Simulation summary

compound & space group & case & theory & remark & result \\
\hline
Al3PAs2 & P3m1 & - & GGA-PBEsol & - & lowest q = 0 optical phonon frequency ν$_{opt}$ (minus sign if imaginary) 45.53 cm^-1; direction-averaged optical dielectric constant 9.117; static refractive index n(0) averaged over directions 3.019 \\
ordered Ba$_{1.5}$Ca$_{0.5}$Mg & No. 123 & - & PET-OMAD-S (machine-learned potential) & - & lowest q = 0 optical phonon frequency ν$_{opt}$ (minus sign if imaginary) 41.91 cm^-1 \\
Sr$_{3}$PbO$_{4}$ & No. 107 & - & SCAN & - & electron band mass 0.68 m_e \\
SrAlPdGe$_{2}$ & No. 119 & - & GGA-PBEsol & - & average volume per atom 19 Å³/atom \\
LaPdGeP & No. 129 & - & r²SCAN & - & resistivity ρ at 300 K 43 μΩ·cm \\
LaCoIn5 & P4/mmm & - & GGA-PBEsol & without LO-TO splitting & top zone-centre optical mode 187 cm^-1 \\
CuAl$_{4}$GaO$_{8}$ & No. 160 & - & SevenNet-0 (machine-learned potential) & - & lowest q = 0 optical phonon frequency ν$_{opt}$ (minus sign if imaginary) 121.5 cm^-1 \\
Zr$_{2}$HfS$_{2}$Se$_{4}$ & No. 156 & - & rVV10 & - & hole conductivity effective mass (directional harmonic mean) 0.268 m_e; G$_{VRH}$ 23.18 GPa; Young's modulus (Voigt–Reuss–Hill average) 57.47 GPa; elastic tensor component C$_{11}$ 115.7 GPa; elastic tensor component C$_{12}$ 25.24 GPa \\
LiInSe$_{2}$ (lithium indium selenide) & No. 141 & - & MS2 & doubtful & hole conductivity effective mass (directional harmonic mean) 0.562 m_e \\
HfGeO$_{4}$ (hafnium germanate) & No. 65 & biaxial ε$_{∥}$ = +2%, (001) plane & MACE-MPA-0 (machine-learned potential) & - & lowest q = 0 optical phonon frequency ν$_{opt}$ (minus sign if imaginary) 138.3 cm^-1 \\
Li2HgGeTe4 & I-42m & - & GGA-PBEsol & without LO-TO splitting & top zone-centre optical mode 353 cm^-1 \\
InB$_{3}$N$_{4}$ & No. 215 & +2% biaxial strain in (111), no Poisson relaxation & RS-DDH & - & calculated minimum direct energy gap 4.678 eV \\